Computed values

We ran TPSS on a neutral vacancy on the platinum sublattice in cubic PtHg4 (Im-3m) (in the mercury-rich limit, using a cell of 25 atoms) (remark: doubtful: it includes the strain energy of another functional's geometry) and found that its energy of formation is 1.6 eV. When a neutral Li-on-Ti antisite in Li5TiP3 (P-1) (36-atom cell, from the pure elements) is calculated with PBE (remark: doubtful: it includes the strain energy of another functional's geometry), the energy of formation is 3.4 eV.